According to r2SCAN on r2SCAN+rVV10 geometries, a C atom (in a molecule with no bond to the surface; bonded to 2 H, N and C; one of 2 alike) of intact adsorbed ethylenediamine on hydroxylated α-cristobalite SiO2(101) (single silanols, 4.9 OH/nm²) (adsorbed at a surface density of 0.61 × 10¹⁴ per cm²) has a Bader charge of C (ground state) of 0.37 e, a Bader charge of C (with the core hole, counting its charge) of -0.74 e, an adsorbate's gain of Bader electrons with the core hole (which overstates the charge transfer) of 0.08 and a range of the initial-state C 1s shifts over the like atoms (highest less lowest) of 0.16 eV.
At the rev-vdW-DF2 level, *MoOF4 → *MoF4 + *O on C2H5*-precovered Mo(110), 3.6 C2H5* nm⁻² (A = 1.12 nm²) (remark: this method missed its lab check on clean surfaces' barriers; the layer rearranges into a higher form than its reference, and a lower one may exist; it may split as it lands) shows an activation barrier from the adsorbed reactant of 0.20 eV.
At the HSE06 ΔSCF on r2SCAN+rVV10 geometries level, a surface Hf atom (bonded to 3 O and 4 F, and to Cl of the adsorbate; 2.0 Å below the adsorbate-free surface's top heavy atom) beside intact adsorbed ZrCl4 on monoclinic HfO2(-111) fluorinated to 18.3 F atoms/nm² (adsorbed at a surface density of 0.76 × 10¹⁴ per cm²) (remark: its lab check passed, but had no case like this; the surface is metastable, as it has a lower form; partly dissociated, with a bond stretched by over 18%; less sure, as electrons probably drifted into a level that the hole pulls down; less sure for a transition metal in a compound) shows a core-level Hf 4f7/2 binding-energy shift (relative to the substrate's own line) of 1.05 eV.
At the PBEsol level, randomly placed Ru atoms on Al sites in RuAl (Pm-3m) (11.8 per 100 lattice sites, or 24% of the Al sites, begun with parallel moments) (remark: some moments ended antiparallel, which may not be the lowest order) shows a mean size of an atom's magnetic moment of 0.07 μB and a largest size of an atom's magnetic moment of 1.33 μB.
According to PBE0-D3(BJ), the gas-phase reaction In(OMe)3 + HF → InF(OMe)2 + MeOH (remark: not checked against measurements) has a reaction entropy at 298 K and 1 bar of 29 J/(mol K).
According to LAK on r2SCAN geometries, an O atom (bonded to 3 Ga; 3.12 Å from the defect) at interstitial H (charge -1; as a hydroxyl; nearest metals Ga at 2.3 Å, Ga at 2.4 Å, Ga at 2.6 Å, Ga at 2.7 Å and Zn at 3.1 Å) in a-GaZnO (Ga:Zn = 5:1) (remark: such values missed their lab check; a learned potential made the glass; metals trap two of the electrons) has a quadrupole coupling C_Q of ¹⁷O of 5.06 MHz.
According to r2SCAN on r2SCAN+rVV10 geometries, a C atom (in C4H13N2Si; bonded to 3 H and N; one of 4 alike) of the adsorbed product of the step SiH(NMe2)3 → SiH(NMe2)2* + NMe2* on bare (100) face of TiN (adsorbed at a surface density of 0.86 × 10¹⁴ per cm²) (remark: the program warned about the relaxation's electronic state; the product may have lower forms) has a Bader charge of C (ground state) of 0.39 e and a range of the initial-state C 1s shifts over the like atoms (highest less lowest) of 0.31 eV.
At the r2SCAN level, interstitial Ir in Ti2AlN (P63/mmc) shows a magnetic moment of Ir of 0 μB, a relaxation volume of 12.4 Å³, a shortest Ir-Al distance of 2.28 Å and a shortest Ir-Ti distance of 2.58 Å.
According to r2SCAN on r2SCAN+rVV10 geometries, 2H-MoSe2 (P63/mmc) with Cl on 1% of the Se sites (3.2×10²⁰ cm⁻³) (bulk layered crystal, periodic array of neutral dopants, at the undoped r2SCAN+rVV10 lattice, site symmetry 3m, no spin-orbit coupling) (remark: not checked against measurements; another form is close in energy, and other methods may prefer it) has a shift of the valence band edge on doping (aligned at the host's cores) of -0.012 eV, a spectral weight kept by the valence band edge of 99 %, a share of the valence band edge on Cl of 0.1 %, a spin splitting of the valence band edge (minority minus majority) of 0.006 eV, a shift of the conduction band edge on doping (aligned at the host's cores) of -0.036 eV and a spectral weight kept by the conduction band edge of 84 %.
At the HSE06 on r2SCAN geometries level, an In atom (with a share of the trapped electrons; neighbours O at 2.21, 2.22, 2.24 and 2.29 Å; nearest metal Ga at 2.71 Å; 1.19 Å from the defect) at an O vacancy (charge 0; the missing O was bonded to 1 In and 2 Ga; nearest metals In at 1.2 Å, Ga at 1.6 Å, Ga at 3.2 Å, Ga at 3.3 Å and Ga at 3.4 Å) in amorphous multicomponent oxide with In, Ga and Zn cations in a mole ratio of 1:4:1 (remark: such values missed their lab check, which had only other elements; a learned potential made the glass; includes a lasting rearrangement of the glass; the sign means little, as η is near 1) shows a quadrupole coupling C_Q of ¹¹⁵In of -316 MHz and a field-gradient asymmetry η of 0.87.
At the r2SCAN level, hydrogen hopping between interstitial positions in tungsten disilicide (I4/mmm) (remark: not checked against measurements) shows a migration barrier for diffusion in three dimensions (without zero-point energy) of 0.73 eV and a migration barrier for diffusion in three dimensions (with zero-point energy) of 0.69 eV.
At the r2SCAN on r2SCAN+rVV10 geometries level, a C atom (bonded to 3 H and O) of intact adsorbed MeOH on adsorbate-free wurtzite-type ZnO(10-10) (adsorbed at a surface density of 0.75 × 10¹⁴ per cm²) shows a Bader charge of C (ground state) of 0.41 e, a Bader charge of C (with the core hole, counting its charge) of -0.61 e and an adsorbate's gain of Bader electrons with the core hole (which overstates the charge transfer) of 0.15.
According to DD-PBE0 on HSE06 geometries, W on Hf's site in HfZrO4 (Pc) (polar orthorhombic phase, Hf and Zr in alternate (001) planes, charge -1, spin 3/2, about C1 symmetry, nucleus: Zr with 7 O at 2.05 to 2.24 Å, 3.41 Å from the atom with the most spin) (remark: hardly checked against measurements for such a metal; the isotropic part is numerically unsure by about 3 MHz; the isotropic part lacks core polarization) has an isotropic ⁹¹Zr hyperfine coupling a of -5.45 MHz.
According to r2SCAN+rVV10 on r2SCAN geometries, the recoil ejection of Cl from the surface of rearranged form of bare β-Ga2O3(010), then modified (O replaced by 2 Cl: 0.7 per nm²) (outward normal impulse on an outermost chlorine atom bound to the surface via 2 gallium neighbors, 1.37 nm² simulation cell at 0 K) (remark: not checked against measurements) has a frozen-atom removal energy (to take neutral Cl far away with every atom frozen) of 4.75 eV.
According to r2SCAN+rVV10, Nd-substituted polar orthorhombic ZrO2 with Nd on 6.25% of cation sites and 1.56% of the O sites vacant to compensate it ((111) layer under equibiaxial strain of -2%, one Zr30Nd2O63 special quasi-random cell, domain-wall-free switching through Pbcm with oxygen displaced across the cation layers) (remark: this method missed its lab check; real films switch at far lower fields) has an intrinsic coercive field from the path's steepest slope (forward) of 12.8 MV/cm and an intrinsic coercive field from the path's steepest slope (backward) of 12.5 MV/cm.
According to HSE06 on r2SCAN geometries, an H atom (of a hydroxyl; nearest O at 0.981 and 1.88 Å; its O has In at 2.16 Å (which has 6 O), In at 2.25 Å (5 O)) at interstitial H (charge +1; as a hydroxyl; nearest metals In at 2.6 Å, In at 2.6 Å, In at 2.6 Å, In at 2.8 Å and In at 3.4 Å) in a-InZnO (In:Zn = 5:1) (remark: such values missed their lab check, which had only other elements; a learned potential made the glass) has a quadrupole coupling C_Q of ²H of 0.249 MHz and a field-gradient asymmetry η of 0.07.
According to r2SCAN, the B_Al-Si_Al associate in aluminum nitride (charge 0, C1 symmetry, local vibrational mode: the highest of 3, mainly a stretch of N-Si) has a harmonic wavenumber of 966 cm-1, a harmonic wavenumber (³⁰Si in place of ²⁸Si at the defect's Si) of 959 cm-1 and a harmonic wavenumber (¹⁵N in place of ¹⁴N at an N 1.69 Å from the defect's Si) of 944 cm-1.
According to r2SCAN-D4/SMD//B3LYP-D4 with no outer waters, the aqueous conversion of [Ga(NO3)3(H2O)3] (octahedral, singlet, ligand bound by 3 O) to [Ga(NO3)3(H2O)2] (octahedral, singlet, ligand bound by 4 O) (balanced by liquid water; ligand, in any protonation state: nitrate) (remark: not checked against measurements) has a standard Gibbs energy change at 25 °C of 8.7 kJ/mol.
According to HSE06 on r2SCAN geometries, an O atom (bonded to 2 Ga and 1 Zn; 3.23 Å from the defect) at an O vacancy (charge +2; the missing O was bonded to 2 Ga and 1 Zn; nearest metals Ga at 2.5 Å, Zn at 2.7 Å, Ga at 2.7 Å, Ga at 2.9 Å and Ga at 3.1 Å) in amorphous multicomponent oxide with In, Ga and Zn cations in a mole ratio of 1:2:1 (remark: such values missed their lab check; a learned potential made the glass) has a quadrupole coupling C_Q of ¹⁷O of 5.62 MHz.
According to optB86b-vdW on r2SCAN geometries, bismuth incorporated on the iridium sublattice in IrAl (#221) (remark: not checked against measurements; may not be converged with the cell's size) has a solution energy (against bulk Bi and bulk Ir) of 6.15 eV.
At the HSE06 level, the Cr_La defect in hexagonal lanthanum oxide (P-3m1) (charge 0, spin 3/2, about Cs symmetry, nucleus: O with 1 Cr at 1.93 Å and 3 La at 2.46 to 2.56 Å, 1.93 Å from the atom with the most spin, mean of 2 alike) shows a principal ¹⁷O hyperfine value (smallest in size) of -3.34 MHz, a principal ¹⁷O hyperfine value (middle in size) of 5.39 MHz, a principal ¹⁷O hyperfine value (largest in size) of -6.06 MHz and a core-polarization part of the isotropic ¹⁷O hyperfine coupling of 1.40 MHz.
At the r2SCAN+rVV10//rev-vdW-DF2 level, the dissociation of adsorbed BF2 into adsorbed BF and F on Rh(100) (remark: the same calculation in rev-vdW-DF2 missed its lab check) shows an activation barrier from the adsorbed reactant of 0.66 eV.
At the PBEsol ΔSCF on r2SCAN geometries level, a W atom (bonded to 2 O at 2.07 to 2.20 Å and 6 W at 2.52 to 3.19 Å; 2.1 Å from the defect's centre; in the electrode's outer plane that the polarization points away from) at an O vacancy (1.4 Å outside the electrode's outer plane that the polarization points away from) in a stack of slab of orthorhombic Hf0.5Zr0.5O2 between the (001) faces of two tungsten electrodes, with a further 6.0 O atoms per square nanometre (remark: atoms' shifts narrowly missed their lab check; one small model of the interface; the stack has a lower, rebuilt form; atoms move off their sites; the defect has rebonded away from its first site) shows a core-level W 4f binding-energy shift (relative to the same atom without the defect) of -0.08 eV, an initial-state part of the W 4f shift (relative to the same atom without the defect) of -0.01 eV and a final-state (screening) part of the W 4f shift (relative to the same atom without the defect) of -0.07 eV.
At the rev-vdW-DF2 level, an ordered monolayer of the carboxylic acid C7H5F9O2 (R-COOH → RCOO* + H*, R = 1H,1H,2H,2H-perfluorohexyl, H* on a surface anion) on clean (10-10) facet of GaN (2.03 molecules/nm², 1 per cell) (remark: not checked against measurements) shows a reaction energy per molecule (from the uncoated surface and the gas, negative if favourable) of -3.95 eV and a reaction energy per area (from the uncoated surface and the gas, negative if favourable) of -8.0 eV/nm².